* AlIn2P3 (P6322): vdW-DF3-opt2 computed E_g 0.00 eV
* K2PbSeSO8 (R3m): HSE06 hybrid DFT (remark: doubtful: two programs disagree under PBEsol) computed E_g 5.59 eV
* Na2HgSiSe4 (I-42m): HISS computed E_g 2.01 eV
* orthorhombic Pb₄GeSn₃ (Amm2): HISS+SOC computed E_g 0.00 eV
* orthorhombic LaCuTe₂ (Pmma): r2SCAN meta-GGA computed E_g 0.17 eV
* CsKAgAs (Ama2): r2SCAN+SOC computed E_g 1.42 eV
* monoclinic GaAl₃N₃As (Cm), 2 GPa: DFT-LDA computed E_g 0.00 eV
* tetragonal Pd₂PtAu (P4/mmm), using the Pd₂CoAu cell parameters: r2SCAN meta-GGA computed E_g 0.00 eV